Within r²SCAN+rVV10, a (001)-oriented LiVO2(OH)2 surface (space group P21) is found to have a valence band maximum below the vacuum level of 6.6 eV.
Within r²SCAN+U+rVV10, a (010)-oriented Cu2NiO4 surface (space group C2/c) is found to have a valence band maximum below the vacuum level of 7.2 eV.
Within r²SCAN+rVV10, a (001)-oriented IrOsSbTeS2 surface (space group P21) is found to have a valence band maximum below the vacuum level of 5.0 eV.
a (112)-oriented TiSi2O6 surface (space group C2/c) was studied in r²SCAN, where its valence band maximum below the vacuum level equals 7.9 eV.
Within r²SCAN, a (111)-oriented lanthanum yttrium sulfide surface (space group Ibca) is found to have a valence band maximum below the vacuum level of 5.9 eV.
The (11-20) surface of Tl3AsSe3 (space group R3m) was studied in r²SCAN+rVV10, where its valence band maximum below the vacuum level equals 5.5 eV.
Within r²SCAN, the (0001) surface of SrZr(BO3)2 (space group R-3) is found to have a valence band maximum below the vacuum level of 4.7 eV.
The (10-14) surface of MgSiN2 (space group R-3m) was studied in r²SCAN, where its valence band maximum below the vacuum level equals 4.8 eV.